Simulation summary

At the rSCAN level, NbTaSc₂O₈ [Cm] (remark: doubtful: it includes the strain energy of another functional's geometry) shows a ScTaO₄–ScNbO₄ mixing energy (Cmc21 endmembers as reference) of 0.679 meV per atom.